Computed values

## SiBr3I* on the Si-terminated hexagonal MoSi2(10-11) surface
detailed balance with unit sticking on r2SCAN+rVV10//rev-vdW-DF2 results
remark: the same calculation in rev-vdW-DF2 missed its lab check on binding energies
log10(k_des/s⁻¹) at 200 °C: 11.4
log10(k_des/s⁻¹) at 300 °C: 12.3
log10(k_des/s⁻¹) at 400 °C: 13.0

## substitutional hydrogen on an oxygen site, H_O, in amorphous indium gallium zinc oxide (In:Ga:Zn = 1:1:2), average over sites, Fermi energy at the conduction band bottom, with respect to ½O2 and ½H2
HSE06 (relaxed in HSE06) results
remark: a learned potential made the glass; not checked against measurements; some of its traps are shallow in r2SCAN, and may ionise in a larger cell
defect formation energy E^f[X^q] for q = -1: 4.27 eV

## Ga DB backed by three N atoms near the interface of Si3N4 with the polar faces of GaN, Si3N4/GaN interface 1, gallium-polar (0001) orientation of the GaN, 0.6 Å into the GaN
HISS results
remark: one site in one model; the defect moves or rebonds away from this site; the same calculation in HSE06 failed its lab check on Si and SiC
(+1/-1) charge transition level above the VBM of GaN: 2.90 eV

## boron arsenide (BAs) (F-43m, cubic), (110) antiphase boundary, periodic faults 30 Å apart, at +2% equibiaxial in-plane strain, after lateral sliding from ideal registry
TASK on r2SCAN geometries results
remark: not checked against measurements
computed bandgap narrowing: 0.345 eV
valence band edge shift with respect to the perfect crystal: 0.011 eV
ΔE_c relative to the perfect crystal (positive = higher in energy): -0.334 eV

## polar orthorhombic (Pca21) HfO2 with Sr on 3.12% of the cation sites and compensating vacancies on 1.56% of the O sites, (001) film at -1% biaxial strain, one quasi-random Hf31SrO63 cell, uniform polarization reversal with oxygen crossing the cation planes, through Pbcm
GGA-PBEsol results
remark: the same calculation in r2SCAN+rVV10 missed its lab check; real films switch at far lower fields
homogeneous-switching coercive field from the path's steepest slope, forward: 21.0 MV/cm
E_c (intrinsic, max. path slope, backward): 20.2 MV/cm

## atomic F adsorbed on Si(100)-(2×1), with one Cl on each dimer atom, adsorbate surface density 0.85 × 10¹⁸ m⁻²
r2SCAN+rVV10 results
remark: a bond of the surface opens
closest bonding distance of adsorbate F to surface Si: 1.61 angstrom

## beta-silicon nitride (P6_3/m, hexagonal), iron-on-silicon substitution (Fe_Si), charge -2, spin 2, about Cs symmetry, nucleus: Si with 4 N at 1.65 to 1.75 Å, 3.08 Å from the atom with the most spin
DD-PBE0 on HSE06 geometries results
atomic spin population (Voronoi partitioning): 0.011 electrons

## isolated Ta atom on substrate-free 1H-WS2 single layer with a through-thickness S divacancy, one S atom missing from each face at the same lateral site
r2SCAN+rVV10 results
remark: not checked against measurements
E_b for penetration through the sheet, from the landing site: 4.15 eV

## gaseous CrS2, name: chromium disulfide
ωB97X-D3(BJ) results
distance from central Cr to ligand S: 2.052 angstrom
angle subtended at Cr by two S atoms: 121 deg

## polar o-phase (Pca21) HfO2 (001) film with 4 layers of metal ions and vacuum on both sides, spontaneous polarization along c, positive termination takes up 1 OH⁻ and negative termination 1 H⁺, both per 26 Å²
one-shot HSE06 on r2SCAN+rVV10 orbitals and geometries results
remark: not checked against measurements; sensitive to the arrangement of H; the k-mesh can miss a band edge
ionization energy I at the face with positive polarization charge: 7.16 eV
IP on the negative side of the polarization: 7.18 eV
electron affinity E_vac − E_C on the side with positive bound polarization charge: 2.07 eV
EA (negative polar face): 2.09 eV
computed energy gap (counting any surface states): 5.1 eV

## bare TiN(100) surface, N atom (bonded to 2 C and Si, and to Ti of the surface; one of 2 alike) of intact adsorbed SiH(NMe2)3, adsorbed at a surface density of 0.86 × 10¹⁴ per cm²
RPBE ΔSCF on r2SCAN+rVV10 geometries results
remark: its lab check passed, but had no case like this; the hole is probably overscreened in this small cell
N 1s binding energy (referenced to the Fermi level, calibrated to one measured line): 399.48 eV
E_B(N 1s) − E_B(substrate N 1s): 2.26 eV

## HfF4(100), reaction Hf(OCH3)* + F* + Si(CH3)3(OCH3)(g) → Hf(OCH3)2* + SiF(CH3)3(g) at a top Hf atom (originally bonded to 6 F), 1.52 nm² cell
ωB97M-V//r2SCAN+rVV10 results
remark: not checked against measurements; a state may be metastable
reaction energy of ligand uptake: -0.30 eV

## gas-phase reaction Al(N(CH3)2)3 → Al(N(CH3)2) + CH3N(CH3)N(CH3)CH3
rev-vdW-DF2//PBE0-D3(BJ) results
remark: not checked against measurements
298 K enthalpy of reaction: 326.3 kJ/mol

## bare Ru(0001), RuO4 adsorbed on a full inhibitor layer of thiophene (bound by thiophene → C4H4S*; 2.5 per nm²), 1.57 nm² cell, gas at 10 Pa
transition-state theory on r2SCAN+rVV10 results
remark: not checked against measurements; with estimated vibrations
log10(equilibrium coverage) of the molecularly adsorbed species at 250 °C, as a fraction of sites and with reactions neglected: 0.0

## adsorbate-free Rh (111) facet, F atom (in F5Mo; bonded to Mo, and to Rh of the surface; F-Mo 2.04 Å, F-surface Rh 2.23 Å; one of 2 alike) of the adsorbed product of the step MoF6 → MoF5* + F*, adsorbed at a surface density of 1.01 × 10¹⁴ per cm²
r2SCAN+rVV10 results
remark: the product may have lower forms
Δz above the uppermost heavy atom of the adsorbate-free surface: 2.2 angstrom

## wurtzite-type Al0.75Sc0.25N containing Hf at 18.8% of cation sites and charge-balancing cation vacancies at 6.25% of cation sites, zero external stress, random alloy modelled by one Al24Sc12Hf9N48 SQS, no domain walls
HSE results
remark: not checked against measurements
piezoelectric stress coefficient e33: 4.31 C/m²
piezoelectric stress coefficient e31: -0.71 C/m²
piezoelectric stress coefficient e15: -0.01 C/m²
e31,f: -4.43 C/m²

## dissociative (e,2e) ionization of gas-phase ZnCl2(OH2) to H2O⁺ and neutral ZnCl2
CCSD(T)//ωB97X-D3(BJ) results
remark: not checked against measurements
reaction threshold energy from thermochemistry at 0 K: 13.12 eV

## Si–Sb pair (neutral atoms, isolated), lowest-lying state found, taken as positive with the positive pole at Sb
scalar-relativistic r2SCAN results
dipole moment at R = 1.3 Å: 0.31 D
dipole moment at R = 1.4 Å: 0.17 D
dipole moment at R = 1.5 Å: 0.07 D
dipole moment at R = 1.6 Å: -0.01 D
dipole moment at R = 1.8 Å: -0.10 D
dipole moment at R = 2 Å: -0.16 D

## amorphous SiBCN with 8% H (modelled as Si28B24N54C8H10), reaction B-N + H2O → B-OH + H-N of one molecule with one B-N bond, at one 1.43 Å bond picked as typical, with the attacked B bonded to 3 N, and the leaving N to 3 B at angles of 111° and 123° to the bond, before the molecule comes
r2SCAN+rVV10 results
remark: the glass is a bond-switching model
q_Bader(attacked B): 2.26 e
partial charge (Bader) on the leaving N: -2.26 e

## a-TiO2, one Ne atom, passing through a ring of 7 Ti and 7 O at one periodic cell's bottleneck, centred 1.62 Å from the nearest atom of the undisturbed structure, closest contact 2.18 Å between Ne of the gas and O of the glass
PBE0-D3(BJ) on r2SCAN+rVV10 geometries results
remark: not checked against measurements; a learned potential made the glass; bonds of the glass change; the barrier is only a lower bound for its path
bottleneck energy of the easiest permeation path through the glass, relative to the permeant in vacuum: 2.29 eV
diffusion energy barrier ΔE_diff (top of the easiest pathway through the glass, with the lowest-energy site as zero): 1.93 eV

## gaseous CuC14H25N2O in the saturated vapor over solid Cu2(C14H25N2O)2 (C14H25N2O has SMILES COC(=NC1CCCCC1)[N-]C1CCCCC1), molecular solid, P21/c, 2 f.u. per primitive cell
r2SCAN-D4//rev-vdW-DF2 results
remark: the same calculation in rev-vdW-DF2 missed its lab check on differences between like compounds; melting and decomposition are ignored; this method overstates metal-organics' vapor pressures, on average over tenfold; a very soft mode may overstate the entropy and pressure
mole fraction in the saturated vapor at a total pressure of 1 Torr: 5.9e-21

## gas-phase dissociative electron attachment e⁻ + GeCl3(OtBu) → GeCl2(OtBu)⁻ + Cl
r2SCAN-D4//ωB97X-D3(BJ) results
remark: not checked against measurements
reaction threshold energy from thermochemistry at 0 K: 0.49 eV

## gas-phase dissociative electron attachment e⁻ + VO(OiPr) → V(OiPr) + O⁻
PBE0-D3(BJ)//ωB97X-D3(BJ) results
remark: not checked against measurements
reaction threshold energy from thermochemistry at 0 K: 4.82 eV

## dehydrated a-SiO2 (strained, exposed Si sites, 1.4 free OH nm⁻²), N atom (bonded to 2 C and Si) of intact adsorbed SiMe2(NMe2)2, adsorbed at a surface density of 0.69 × 10¹⁴ per cm²
PBEsol ΔSCF on r2SCAN+rVV10 geometries results
remark: not checked against measurements; one small patch, and a learned potential made the glass; the surface is metastable, as it has a lower form
change in N 1s binding energy from that of N bonded to one Si and 2 C in bis(dimethylamino)dimethylsilane vapour: 1.31 eV